Q: What does GAM give for OSr2Te (Cmcm)?
A: The formation enthalpy is -1.8 eV per atom.

Q: What does r2SCAN meta-GGA give for FeNi7 (P-6m2)?
A: The formation enthalpy is 0.0 eV per atom.

Q: What does r2SCAN meta-GGA give for As8HfTi3W4 (Cm)?
A: The formation enthalpy is -0.5 eV per atom.

Q: What does optB88-vdW give for Br2LiRb (Immm) (remark: doubtful: it includes the strain energy of another functional's geometry)?
A: The formation enthalpy is -2.0 eV per atom.

Q: What does rMS-RPBEl give for Ag3Hg2In3Se2Te6 (P1) (remark: doubtful: it includes the strain energy of another functional's geometry)?
A: The formation enthalpy is -0.3 eV per atom.

Task: estimate the HSE06 hybrid DFT result for AlLa2Ru2 (Immm) (remark: doubtful: it includes the strain energy of another functional's geometry).
Answer: formation enthalpy -0.5 eV per atom

Q: What does SevenNet-l3i5 (machine-learned potential) give for Ir2RuW3 (P4/mmm)?
A: The formation enthalpy is -0.1 eV per atom.

Q: What does GGA-PBEsol give for NiO6Sr4 (R-3c)?
A: The formation enthalpy is -2.3 eV per atom.

Task: estimate the GGA-PBEsol result for Ag3Al4AuO8 (Imm2).
Answer: formation enthalpy -2.0 eV per atom

Q: What does GGA-PBEsol give for S3Sc4SeTe (P-1)?
A: The formation enthalpy is -1.8 eV per atom.

Task: estimate the GGA-PBEsol result for AgY3Zn2 (P-3m1).
Answer: formation enthalpy -0.4 eV per atom

Q: What does r2SCAN+SOC give for Mo2V5 (C2/m) (remark: doubtful: it includes the strain energy of another functional's geometry)?
A: The formation enthalpy is -0.1 eV per atom.

Q: What does r2SCAN meta-GGA give for Au4MgYZn2 (R-3m)?
A: The formation enthalpy is -0.6 eV per atom.

Task: estimate the DFT-LDA result for BiCY3 (P4/mbm) (remark: doubtful: it includes the strain energy of another functional's geometry).
Answer: formation enthalpy -0.6 eV per atom

Q: What does DFT-LDA give for Ba3O9Sc2Zr (P-3m1) (remark: doubtful: it includes the strain energy of another functional's geometry)?
A: The formation enthalpy is -3.4 eV per atom.

Q: What does GGA-PBEsol give for O6Sc3V (R3)?
A: The formation enthalpy is -3.3 eV per atom.

Q: What does PET-OMat-S (machine-learned potential) give for Sc8Ag4LiMg2Cu (Imm2)?
A: The formation enthalpy is -0.2 eV per atom.

Q: What does optB86b-vdW give for NScTi (Pnma) (remark: doubtful: it includes the strain energy of another functional's geometry)?
A: The formation enthalpy is -1.4 eV per atom.

Task: estimate the r2SCAN meta-GGA result for As4Ga6PSb (P1).
Answer: formation enthalpy -0.3 eV per atom

Q: What does r2SCAN meta-GGA give for AgAu2Mn (I-4m2)?
A: The formation enthalpy is -0.2 eV per atom.

Q: What does BEEF-vdW give for CGeSi2 (Pmn2_1)?
A: The formation enthalpy is 0.3 eV per atom.

Task: estimate the PET-OMat-S (machine-learned potential) result for CuLuPbSe3 (Cmcm).
Answer: formation enthalpy -1.0 eV per atom

Q: What does PET-MAD-S 1.6+D3(BJ) (machine-learned potential) give for Hg2Zn2S2TeSe (Cm)?
A: The formation enthalpy is -0.5 eV per atom.

Q: What does DFT-LDA give for H12PbSnSr2 (R-3) (remark: doubtful: it includes the strain energy of another functional's geometry)?
A: The formation enthalpy is -0.1 eV per atom.